First-principles data

Calculations on Si on Zr's site next to interstitial O in monoclinic ZrO2 [P21/c] (charge +1, spin 1/2, about C1 symmetry, nucleus: Zr with 8 O at 2.04 to 2.71 Å, 2.71 Å from the atom with the most spin) with r2SCAN on HSE06 geometries (remark: the isotropic part lacks core polarization; in a test radical the isotropic part was over 25% off the all-electron value) yield a ⁹¹Zr dipolar hyperfine term T (A∥ = a_iso + 2T) of 0.31 MHz.

With PBEsol on HSE06 geometries, we obtain for a Pt-for-Hf substitution in ordered Hf0.5Zr0.5O2 [Pc] (polar orthorhombic phase, Hf and Zr in alternate (001) planes, charge -3, spin 1/2, about C1 symmetry, nucleus: Zr with 7 O at 2.07 to 2.32 Å, 3.9 Å from the atom with the most spin) (remark: hardly checked against measurements for such a metal; this charge is never the stable one; the isotropic part lacks core polarization) a ⁹¹Zr dipolar hyperfine term T (A∥ = a_iso + 2T) of -1.88 MHz.